We ran r²SCAN+rVV10 shifted to the HSE06 gap on Cs2LiYBr6 (space group R-3m, #166) and found that its refractive index in the long-wavelength limit is 1.80, its electronic dielectric constant is 3.22, its optical constant n at 589 nm is 1.83, its optical anisotropy Δn in the long-wavelength limit is 0.005, its optical birefringence at 589 nm is 0.006 and its Abbe number (ν_d) is 32.
We ran r²SCAN shifted to the HSE06 gap + spin-orbit coupling on Bi3SCl7 (space group P3m1, #156) and found that its refractive index in the long-wavelength limit is 2.28, its electronic dielectric constant is 5.18, its optical constant n at 589 nm is 2.45, its optical anisotropy Δn in the long-wavelength limit is 0.122, its optical birefringence at 589 nm is 0.162 and its Abbe number (ν_d) is 7.9.
When K3Sc3SnS8 (space group R-3m, #166) is calculated with r²SCAN shifted to the HSE06 gap, the refractive index in the long-wavelength limit is 2.31, the electronic dielectric constant is 5.33, the optical constant n at 589 nm is 2.44, the optical anisotropy Δn in the long-wavelength limit is 0.220, the optical birefringence at 589 nm is 0.243 and the photon energy at which the direct absorption coefficient reaches 1 μm⁻¹ is 1.60 eV.
We ran r²SCAN+rVV10 shifted to the HSE06 gap on Ba3In2Se6 (space group C2/c, #15) and found that its refractive index in the long-wavelength limit is 2.41, its electronic dielectric constant is 5.80, its optical constant n at 589 nm is 2.58, its optical anisotropy Δn in the long-wavelength limit is 0.079, its optical birefringence at 589 nm is 0.097 and its Abbe number (ν_d) is 9.7.